DFT results

Task: estimate the r2SCAN+rVV10 result for initially bare α-Al2O3(1-102), after replacing 1.6 O per nm² by S (1.22 nm^2 surface supercell) (remark: from a provisional projection).
Answer: mean S-Al ICOHP (added S bonded to 2 Al) -5.97 eV and mean S-Al bond order ICOBI (added S bonded to 2 Al) 0.77